Simulation summary

crystal & space group & system & theory & remark & result \\
\hline
HfO2 & Pca21 & Ca migration by the interstitial mechanism, path: the lowest for long-range travel along one line, charge +2 & r²SCAN & depends on the cell's size; a rival form or path lies close; it may have changed its form; not checked against measurements & migration barrier at -2% biaxial strain in the (001) plane 2.661 eV \\
tetragonal YC2 & I4/mmm & - & PBEsol + Boltzmann transport & the same calculation in r2SCAN missed its lab check & phonon-limited resistivity at 295 K (along a) 15.3 μΩ cm; phonon-limited resistivity at 295 K (along c) 9.06 μΩ cm; phonon-limited resistivity at 295 K (averaged over directions) 12.5 μΩ cm \\
water-solvated [WO₂(H₃SiO₄)₂(H₂O)₂] complex & - & octahedral, singlet, ligand bound by 2 O, protonated at O ×6; ligand, in any protonation state: silicate & ωB97M-V/SMD//B3LYP-D4 with 12 explicit outer waters & - & total intrinsic atomic orbital charge on the outer waters 0.17 e \\
amorphous InGaZnO4 & - & Ga atom (bonded to 4 O; 3.37 Å from the defect) at an O vacancy holding one H (charge +1; as H on metal; the missing O was bonded to 1 In, 2 Ga and 1 Zn; nearest metals Zn at 2.0 Å, Ga at 2.2 Å, In at 2.3 Å, Zn at 3.3 Å and Ga at 3.4 Å) & r²SCAN & not checked against measurements; a learned potential made the glass; includes a lasting rearrangement of the glass; without the cell's charged background, about 0.2 eV higher per unit of positive charge; with the core hole its sign may differ & initial-state Ga 1s binding-energy shift (relative to its element's mean in the defect-free film) 0.63 eV; initial-state Ga 1s binding-energy shift (relative to the same atom without the defect) -0.01 eV \\
aqueous conversion of [Ni(NH3)3(OH)(H2O)2]⁺ (octahedral, triplet) to [Ni(NH3)3(OH)(H2O)]⁺ (square pyramidal, triplet) & - & water gained or lost referenced to the liquid & PBE0-D3(BJ)/SMD//B3LYP-D4 with no outer waters & not checked against measurements & standard Gibbs energy change at 25 °C 0.0 kJ/mol \\
an isolated pair of neutral V and Sb atoms & - & lowest electronic state found, relative to the separate atoms & scalar-relativistic LDA & not checked against measurements & interaction energy (1.2 Å apart) 69.77 eV; interaction energy (1.3 Å apart) 44.79 eV; interaction energy (1.4 Å apart) 28.63 eV; interaction energy (1.5 Å apart) 17.80 eV; interaction energy (1.6 Å apart) 10.62 eV; interaction energy (1.8 Å apart) 2.395 eV \\
clean Cu(111) surface & - & surface Cu atom (bonded to 9 Cu, and to C of the adsorbate; 0.1 Å above the adsorbate-free surface's top heavy atom; one of 2 alike) beside intact adsorbed C2F4, areal coverage of 1.14 per square nanometer & r²SCAN ΔSCF on r²SCAN+rVV10 geometries & its lab check passed, but had no case like this & core-level Cu 2p3/2 binding energy (from the Fermi level, calibrated to one measured line) 932.85 eV; core-level Cu 2p3/2 binding-energy shift (relative to the substrate's own line) 0.05 eV; initial-state part of the Cu 2p3/2 shift (relative to the substrate's own line) 0.35 eV; final-state (screening) part of the Cu 2p3/2 shift (relative to the substrate's own line) -0.30 eV \\
O-site F dopant in amorphous InGaZnO (In/Ga/Zn = 3/1/2) & - & O site originally coordinated by two Zn at 1.93 and 1.94 Å and one In at 2.05 Å & r²SCAN & a learned potential made the glass; not checked against measurements; one site in one model; in a larger cell the conduction band may take its electrons & transition level below conduction band (+1/-1) -1.03 eV \\
freestanding (001)-oriented monoclinic Hf₀.₅Zr₀.₅O₂ (P21/c) thin film with a thickness of 6 cation layers & - & cations ordered in alternating Hf and Zr planes, 4 H₂O per surface, in-plane cell area 27 Å² & r²SCAN on r²SCAN+rVV10 geometries & not checked against measurements; some molecules are loosely bound and turn easily; sensitive to the arrangement of H & magnitude of the difference between its faces' vacuum levels 1.43 eV \\
[Co(C₂H₃N₃)(H₂O)₅]²⁺(aq) ⇌ [Co(C₂H₂N₃)(H₂O)₅]⁺(aq) + H⁺(aq) & - & ligand, in any protonation state: 1,2,4-triazole & r²SCAN-D4/SMD//B3LYP-D4 with no outer waters and a literature proton hydration energy & the same calculation in ωB97M-V/SMD missed its lab check; the method's mean absolute error on like measurements is 4.0 log units & pKa at 25 °C 6.9 \\
adsorbate-free Ge(100) with buckled Ge-Ge dimers in a p(2×2) arrangement & - & C atom (in C2H5; bonded to 3 H and C) of reacted ZnEt2 (split into C2H5Zn (on Ge) and C2H5 (on Ge)), areal coverage of 0.78 per square nanometer & PBEsol ΔSCF on r²SCAN+rVV10 geometries & not checked against measurements; other products may be lower & core-level C 1s binding-energy shift (relative to C bonded to 3 H and C in gaseous ZnEt2) -1.02 eV \\
dissociation of adsorbed Cp into cyclo[CCHCHCHCH]* and H* on the Co/Si-terminated CoSi₂(110) surface & - & - & RPBE//rev-vdW-DF2 & - & activation barrier from the adsorbed reactant 1.41 eV \\